First-principles data

At the PBEsol level, a sheet of InSe (+0.75% biaxial strain in its plane) shows an average electron effective mass of 0.17 m_e. At the r2SCAN level, L12 TaIr3 (Pm-3m) (remark: without LO-TO splitting) shows a highest phonon wavenumber at q = 0 (without LO–TO splitting) of 179 cm-1. When CdSe (P63mc) is measured, the band gap is 1.74 eV (300 K). At the LDA level, wurtzite CdSe (#186) shows a theoretical direct gap Eg,dir of 0.424 eV. According to SCAN, AlCoCuTi (#25) (remark: doubtful: it includes the strain energy of another functional's geometry) has a ΔHf of -0.2 eV/atom.